AlN, yttrium-nitrogen pair (Y_Al–Nᵢ), charge -1, atom: Al with 5 N at 1.86 to 1.94 Å, 1.9 Å from the defect
functional: HSE06 ΔSCF on r2SCAN geometries
remark: such values missed their lab check, which had only other elements
ΔE_B(Al 2p) relative to the perfect crystal: -0.93 eV